Calculated properties

According to PBEsol+DMFT, RbCrTeO₆ in No. 149 (at 15 GPa) has a computed band gap of 0.00 eV. According to CAM-B3LYP, Ba₂PbS₃ in No. 164 (P3m1 order with 17% unlike pairs) has a computed band gap of 4.46 eV. According to DFT-PBEsol, HfFe2Al in Pm-3m has a computed band gap of 0.00 eV. According to GW (G0W0 from PBE), Ba₃Sc₂Bi₄ in No. 12 (+1.5% biaxial strain in the (100) plane, other dimensions held) has a computed band gap of 1.12 eV. At the DFT-HSE06 level, Pb₂SnSiAs₄ in No. 82 (on the lattice of Pb2SnSiP4) shows a computed band gap of 0.35 eV. According to DFT-HSE06, MnZnGa₄O₈ in No. 216 has a computed band gap of 2.81 eV. At the r2SCAN-L level, CdSiCl₆ in No. 148 shows a computed band gap of 2.64 eV. According to HSE12, Zn₈Ge in No. 139 has a computed band gap of 0.00 eV. According to DFT-HSE06, B₂PN in No. 38 has a computed band gap of 0.96 eV. At the DFT-r2SCAN level, Pd6SbTe2 in I4mm (+1% biaxial strain in the (001) plane, other dimensions held) shows a computed band gap of 0.00 eV. According to vdW-DF3-opt2, RbLiCdSe₂ in No. 119 has a computed band gap of 1.38 eV. At the PBEsol0 level, NaInGa₄Se₈ in No. 111 shows a computed band gap of 2.11 eV.